DFT results

Bi2Mg6O9 (space group #147); HSE; calculated minimum direct band gap 4.12 eV
Mg3Zr12O2 (space group #165); r²SCAN; cell volume per atom 21 Å^3/atom
TaAsO4 (space group I-4), Zn on As's site; the study of a defect (r2SCAN, against HSE06's band edges); defect formation energy for a midgap Fermi level, minimized over the allowed atomic chemical potentials 1.97 eV
(CO2)2(SO3) (space group #4); HSE; calculated bandgap 6.2 eV
W2NiRhB2 (space group #31); r²SCAN; formation energy -0.3 eV/atom
ZnPdF6 (space group #148); r2SCAN0; formation energy -2.0 eV/atom
Y4MgSi3 (space group #140); r²SCAN; shear modulus 48 GPa; E-modulus 118 GPa
AlZr4N3 (space group #194); r²SCAN; formation energy -1.6 eV/atom
Ti2O3(HF)(OH)F·2H2O (space group #2); r2SCAN+rVV10; cell volume per atom 9 Å^3/atom
Cs2PdTe2 (space group Immm), (011) surface; r2SCAN+rVV10; ionization potential (IP) 3.2 eV
CsInRu(CN)6 (space group F-43m); r²SCAN; magnetic moment per atom 0.0 μB/atom
lanthanum orthoniobate (LaNbO4) (space group #14), (100) surface plane; r2SCAN+rVV10; ionization potential (IP) 6.5 eV
Al2SiO (space group #166); r²SCAN; mass density 2.20 g/cm3; energy above the convex hull of competing phases 435 meV atom⁻¹; cohesive energy Ec 4.62 eV/atom; DOS(EF) 0.07 per eV per atom
BaSrAlTaO6 (space group #216); r²SCAN; mass density 7.17 g/cm3; energy above the convex hull of competing phases 11 meV atom⁻¹; cohesive energy Ec 6.55 eV/atom
MgGeP2 (space group Pca21); HSE; calculated minimum direct band gap 2.18 eV; vs experiment: MgGeP2 (sphalerite, F-43m): band gap 2.0 eV
Hf8N (space group #58), (122) surface plane; r²SCAN; surface energy γ 2.1 J m⁻²
AlHf6Ge13O38(AsO4) (space group #2); r²SCAN; mass density 5.36 g/cm3; energy above the convex hull of competing phases 77 meV atom⁻¹; cohesive energy Ec 5.74 eV/atom
NaWO3 (space group #204); r²SCAN; magnetic moment per atom 0.0 μB/atom
ordered Ta0.5Nb0.5C (space group #141); r²SCAN; formation energy -0.7 eV/atom
Cu16Be7SnGeSi7Te32 (space group #111); HSEsol; magnetic moment per atom 0.0 μB/atom
K2Si4O9 (space group I-4); HSE; calculated bandgap 5.8 eV
Y3MgN3 (space group P4/mmm); r²SCAN; cell volume per atom 16 Å^3/atom
GeNb2Te2Se2 (space group P21/c); r2SCAN+rVV10; mass density 6.33 g/cm3; energy above the convex hull of competing phases 23 meV atom⁻¹; cohesive energy Ec 4.66 eV/atom
perovskite SrBiO3, (010) surface plane, against: water; band alignment in G0W0 (on r2SCAN's bands); height of the G0W0 conduction band minimum above the proton reduction level at pH 7 -0.17 eV; O₂/H₂O redox energy at pH 7 relative to the G0W0 quasiparticle VBM 0.17 eV; limiting overpotential available for photocatalytic splitting of neutral water from G_0W_0 band edges -0.17 eV
Fe5Ge2As2 (space group #84); r²SCAN; largest local moment 2.95 μ_B; μ_0M_s 0.00 T; magnitude of the spin polarization at the Fermi level 0.00 %; ferromagnetic stabilization energy relative to the lowest competing magnetic order -7.2 meV per magnetic atom
HfBi2 (space group #139), (001) surface plane; r2SCAN+rVV10; surface energy γ 0.2 J m⁻²
Zn15Hf16RuO48 (space group #146); G0W0 with the Bethe-Salpeter equation (from r2SCAN); calculated optical band gap (G0W0-BSE) 2.31 eV; calculated binding energy of the exciton associated with the optical gap 1.08 eV
CsNaLiBi (space group #164); r2SCAN+rVV10; magnetic moment per atom 0.0 μB/atom
Ca7Sb8O27 (space group #160); HSE; formation energy -2.0 eV/atom
PdPtSe2 (space group #14); r²SCAN; cell volume per atom 20 Å^3/atom
YZrRe4 (space group #186), (0001) surface plane; r²SCAN; surface energy γ 2.6 J m⁻²
Y3CuSiSe7 (space group #173); HSE; calculated minimum direct band gap 2.67 eV